DFT results

According to DFT (r2SCAN), the (110) surface of Li3Fe4Ir8Si in Pm-3m has a surface energy σ of 2.4 J/m².

At the DFT (r2SCAN) level, Ba3Sr2V3O13 in No. 147 shows an average volume per atom of 16 Å^3/atom.

At the HSE06+D3 level, I-copper tungsten sulfide in No. 121 shows a magnetic moment per atom of 0.0 μ_B/atom.

At the DFT (r2SCAN) level, BaTa2MoO6 in No. 189 shows a formation energy from the elements of -2.8 eV/atom.

According to DFT (r2SCAN), ordered CuGa0.5Al0.5O2 in No. 164 has an average volume per atom of 10 Å^3/atom.

According to DFT (r2SCAN), LaOs2B2 in No. 70 has a shear modulus μ of 67 GPa and a tensile modulus of 180 GPa.

At the DFT (r2SCAN) level, Sr3Nb6F20 in No. 165 shows an ion-clamped dielectric constant (r²SCAN) of 2.77.

According to DFT (r2SCAN), ordered Ta0.5Nb0.5 in No. 129 has a volumetric mass density of 12.62 g/cm^3, an energy relative to competing phases of 2 meV per atom, a crystal binding energy relative to isolated atoms of 7.20 eV/atom and a D(E_F) of 1.28 per eV per atom.

According to DFT (r2SCAN), Nd15Bi2O4(AsO4)15 in P1 has a volumetric mass density of 6.08 g/cm^3 and an energy relative to competing phases of 28 meV per atom.

At the DFT (r2SCAN) level, C1b MnCoSb shows a maximum atomic magnetic moment μ_max of 3.69 μB, a saturation magnetisation μ_0M_s of 0.73 T, an unsigned degree of spin polarisation at E_F of 68 % and an E(lowest non-FM order) − E(FM) of 9 meV per magnetic atom. Experiment gives it a saturation moment per atom of 1.33 μB (C1b).

According to hybrid DFT (HSE06), BiO2 (bismuth dioxide) in No. 15 has a computed bandgap of 1.8 eV. Measurements on BiO2 (monoclinic, C2/c) find an optical gap of 2.0 eV (powder, UV-Vis diffuse reflectance).

According to r²SCAN+rVV10, the (100) surface of Ba7Ti8O24 in Pm-3m has a surface energy σ of 1.1 J/m².